Simulation summary

r2SCAN+D3(BJ)-ATM gives the point defect Mo_Au in L12-ordered Au3Cu (substituted fraction x = 1/24) a density of states within about 0.4 eV of the Fermi level of 0.321 states/eV per atom, a spin polarisation near the Fermi level of -4.96 %, a net spin moment of the cell of 3.272 μB and a largest spin moment on one atom of 2.373 μB.
r²SCAN predicts that cubic V6AlGe (Pm-3, #200) has a density of states within about 0.4 eV of the Fermi level of 1.193 states/eV per atom, a spin polarisation near the Fermi level of -16.76 % and a largest spin moment on one atom of 0.312 μB.
HSE gives the neutral point defect V_Mo (next to 6 Se) in a sheet of NbMo2Se4Te2 (27 atoms per supercell) a density of states within about 0.4 eV of the Fermi level of 0.313 states/eV per atom.
r2SCAN+SOC predicts that cubic TiRh7 (Fm-3m, #225) has a density of states within about 0.4 eV of the Fermi level of 0.953 states/eV per atom.
r2SCAN+rVV10 predicts that the neutral point defect V_N in trigonal Ti3SiCN (P-3m1, #164) (48 atoms per supercell) has a density of states within about 0.4 eV of the Fermi level of 0.354 states/eV per atom.
r²SCAN predicts that the point defect Cl_C in hexagonal Ti6CSb2 (P-62m, #189) (substituted fraction x = 1/6) has a density of states within about 0.4 eV of the Fermi level of 0.849 states/eV per atom.
HSE gives the neutral point defect V_Mg in tetragonal SrMg4Pd2 (P42/mnm, #136) (28 atoms per supercell) a density of states within about 0.4 eV of the Fermi level of 0.376 states/eV per atom.
BEEF-vdW predicts that orthorhombic Mo2NbVSe8 (Pmm2, #25) has a density of states within about 0.4 eV of the Fermi level of 0.569 states/eV per atom, a spin polarisation near the Fermi level of -7.43 %, a largest spin moment on one atom of 0.625 μB and an energy of mixing from MoVSe4 and MoNbSe4 in the Pmma structure of 1.647 meV/atom.
rVV10 gives the point defect Ga_Sn (site 2 of 2) in monoclinic ZrNbSn2S8 (Pm, #6) (substituted fraction x = 1/8) a density of states within about 0.4 eV of the Fermi level of 0.202 states/eV per atom.
GGA-PBEsol predicts that the point defect Al_Si (4-fold site) in orthorhombic La2Au4GaSi3 (C222, #21) (substituted fraction x = 1/9) has a density of states within about 0.4 eV of the Fermi level of 0.344 states/eV per atom.
HSE predicts that the point defect Cu_Co (next to 6 Fe and 2 Mn) in monoclinic MnFe5Co6 (C2/m, #12) (substituted fraction x = 1/12) has a density of states within about 0.4 eV of the Fermi level of 0.195 states/eV per atom, a spin polarisation near the Fermi level of 23.13 %, a net spin moment of the cell of 57.85 μB and a largest spin moment on one atom of 3.701 μB.
GGA-PBEsol gives the neutral point defect In_V in tetragonal V2Ru3In (P4/mmm, #123) (24 atoms per supercell) a density of states within about 0.4 eV of the Fermi level of 0.822 states/eV per atom.